Computed values

Task: estimate the PET-MAD-S 1.6 (machine-learned potential) result for an isolated sheet of SnSSe (remark: without LO-TO splitting).
Answer: ω_max(Γ) 332 cm^-1

Task: estimate the rev-vdW-DF2 result for MnFeP2S6 [C2].
Answer: magnetic moment per atom 0.78 μ_B/atom